ScMo2 (Fd-3m); r²SCAN; mean atomic volume: 18.1 A^3/atom